DFT results

Calculations on the Σ3 (110) twist grain boundary in bcc W with r2SCAN (remark: not checked against measurements) yield a work of separation of 6.17 J/m². With PBE0-D3(BJ)//ωB97X-D3(BJ), we obtain for the gas-phase homolysis Zn(C3H5) → Zn + C3H5• (allyl) (remark: not checked against measurements) a bond dissociation energy at 0 K of 0.10 eV.